First-principles data

We ran HSE on the (11-20) surface of W2RuIr4Cu in P3m1 (5.5 Å film) and found that its density of states N(E) averaged over approximately EF ± 0.2 eV is 0.581 states/eV per atom.
We ran MS-PBEl on the (100) surface of WRhPt in I4mm (4.1 Å film) and found that its density of states N(E) averaged over approximately EF ± 0.2 eV is 0.958 states/eV per atom.
When the (10-10) surface of Mn5Ir in P-62m (7.6 Å film) is calculated with HSE, the density of states N(E) averaged over approximately EF ± 0.2 eV is 0.628 states/eV per atom.
When a (100) slab of PdNi4 (approximately 7 Å thick, {211} in cubic notation, with cobalt replacing the outermost nickel) is calculated with PBEsol+SOC, the density of states N(E) averaged over approximately EF ± 0.2 eV is 1.663 states/eV per atom, the maximum site-projected spin moment is 1.904 μ_B and the largest magnitude of the atomic orbital moment μL is 0.137 μ_B.
When the (100) facet of orthorhombic Y3IrO in Cmcm (7.3 Å thick film) is calculated with HSE, the density of states N(E) averaged over approximately EF ± 0.2 eV is 0.434 states/eV per atom.
When the (100) facet of tetragonal KPrTe4 in P4/nbm (10.2 Å thick film) is calculated with GGA-PBEsol, the density of states N(E) averaged over approximately EF ± 0.2 eV is 1.302 states/eV per atom and the maximum site-projected spin moment is 2.137 μ_B.
When the (110) facet of cubic ScHfIrCu in F-43m (9.1 Å thick film) is calculated with HSE, the density of states N(E) averaged over approximately EF ± 0.2 eV is 0.535 states/eV per atom.
When the (110) surface of Y2ZnIn in P4/mmm (12.7 Å film) is calculated with r2SCAN+SOC, the density of states N(E) averaged over approximately EF ± 0.2 eV is 0.900 states/eV per atom.
We ran r²SCAN on the (11-20) surface of Ti2CAs in R-3m (9.5 Å film) and found that its density of states N(E) averaged over approximately EF ± 0.2 eV is 0.471 states/eV per atom.
We ran vdW-DF-C09 on the (001) facet of orthorhombic SrMg2Pt in Cmcm (4.1 Å thick film) and found that its density of states N(E) averaged over approximately EF ± 0.2 eV is 0.423 states/eV per atom.
We ran N12 on tetragonal SrNi2Ga2 in I4/mmm and found that its density of states N(E) averaged over approximately EF ± 0.2 eV is 0.691 states/eV per atom.
We ran BEEF-vdW on a two-dimensional crystal of monoclinic Mo2VSe6 in Cm (number of layers: 2) and found that its density of states N(E) averaged over approximately EF ± 0.2 eV is 0.289 states/eV per atom, its spin polarisation near the Fermi level is -25.67 % and its maximum site-projected spin moment is 0.660 μ_B.
When the (10-10) facet of rhombohedral BaPdGe2 in R-3m (12.4 Å thick film) is calculated with GGA-PBEsol, the density of states N(E) averaged over approximately EF ± 0.2 eV is 0.358 states/eV per atom.
When a (100) film of Ta2WTiC4 (about 9 Å thick, with Hf for the outermost Ti) is calculated with MS-B86bl, the density of states N(E) averaged over approximately EF ± 0.2 eV is 0.391 states/eV per atom.
We ran r²SCAN on monoclinic CeRuSn in C2/m and found that its density of states N(E) averaged over approximately EF ± 0.2 eV is 0.910 states/eV per atom.
We ran vdW-DF-cx on the (001) facet of cubic NbSi in P213 (10.0 Å thick film) and found that its density of states N(E) averaged over approximately EF ± 0.2 eV is 0.582 states/eV per atom.